[DD-RSH-CAM] cubic ordered In0.25Al0.75As (#215), Re substitutional on In (Re_In), an ordered alloy: distance between Re and its nearest neighbor As in the +2 charge state = 2.41 Å, Re dopant offset from the lattice site at q = +2 = 0.02 Å, distance between Re and its nearest neighbor As in the +1 charge state = 2.41 Å, Re dopant offset from the lattice site at q = +1 = 0.02 Å, distance between Re and its nearest neighbor As in the 0 charge state = 2.41 Å, Re dopant offset from the lattice site at q = 0 = 0.02 Å